Simulation summary

| formula | space group | functional | result |
|---|---|---|---|
| Ba$_3$Ca$_2$Si$_2$N$_6$ | C2/c | HSE06 | HSE06 conduction-band complexity factor 1; HSE06 electron effective mass along the lightest direction 0.47 mₑ; m$_e$* (HSE06, heaviest direction) 0.86 mₑ; min[E$_{CB2}$(k) − E$_{CB1}$(k)] for k near the CBM (HSE06) 0.54 eV; assured Fermi surface complexity factor for electrons from HSE06 1; assured conduction-band density of states effective mass at the HSE06 level 0.56 mₑ |
| MgZn$_3$O$_4$ | Cm | HSE06 | HSE06 conduction-band complexity factor 1; HSE06 electron effective mass along the lightest direction 0.29 mₑ; m$_e$* (HSE06, heaviest direction) 0.29 mₑ; assured Fermi surface complexity factor for electrons from HSE06 1; assured conduction-band density of states effective mass at the HSE06 level 0.28 mₑ; minimum vertical separation between the two lowest conduction bands near the CBM (HSE06, up to 5 eV) 4.40 eV |
| spinel ZnIn2O4 | Fd-3m | HSE06 | HSE06 conduction-band complexity factor 1; HSE06 electron effective mass along the lightest direction 0.24 mₑ; m$_e$* (HSE06, heaviest direction) 0.24 mₑ; assured Fermi surface complexity factor for electrons from HSE06 1; assured conduction-band density of states effective mass at the HSE06 level 0.24 mₑ; minimum vertical separation between the two lowest conduction bands near the CBM (HSE06, up to 5 eV) 3.64 eV |
| monoclinic SrNb$_2$O$_6$ | - | HSE06 | HSE06 conduction-band complexity factor 1.6; HSE06 electron effective mass along the lightest direction 1.12 mₑ; m$_e$* (HSE06, heaviest direction) 6.07 mₑ; min[E$_{CB2}$(k) − E$_{CB1}$(k)] for k near the CBM (HSE06) 0.09 eV; assured Fermi surface complexity factor for electrons from HSE06 1.6; assured conduction-band density of states effective mass at the HSE06 level 2.62 mₑ |